Calculated properties

formula; space group; case; functional; result
Pt2Pd6Ge; P-1, No. 2; -; DFT (r2SCAN); energy of formation -0.1 eV per atom
InAu4Sc; Cmmm, No. 65; -; DFT (r2SCAN); volume 18 Å³ per atom
Zn2Rh; I41/amd, No. 141; -; DFT (r2SCAN); "reflectance (450 nm) 46 %; reflectance (550 nm) 46 %; reflectance (633 nm) 54 %; reflectance (650 nm) 56 %"
FeSi-type ZrSb; -; 121Sb Mössbauer spectrum; DFT (r2SCAN); "isomer shift against InSb (Sb) 0.97 mm/s; quadrupole coupling (Sb) 2.24 mm/s; field gradient Vzz (Sb) -5.12 ×10²¹ V/m²; field gradient's asymmetry (Sb) 0.00"
RuBa3O7; P4/mbm, No. 127; -; DFT (r2SCAN); "bulk over shear modulus 2.54; longitudinal sound speed 4.59 km/s; transverse sound speed 2.33 km/s; mean sound speed 2.61 km/s; Debye temperature 311 K; minimum lattice thermal conductivity 0.82 W/(m K)"
La4Sb2AsP; P2/m, No. 10; -; r²SCAN+rVV10; "elastic constant (C11) 112 GPa; elastic constant (C12) 34.9 GPa; elastic constant (C13) 47.4 GPa; elastic constant (C22) 112 GPa; elastic constant (C23) 47.6 GPa; elastic constant (C33) 102 GPa"
Ca6Te5; C2/m, No. 12; -; r²SCAN+rVV10; distance to the next valence band 2.04 eV
In3SeF7; P3m1, No. 156; -; r²SCAN+rVV10 shifted to the HSE06 gap; "refractive index at 589 nm (across c) 1.63; refractive index at 589 nm (along c) 1.64"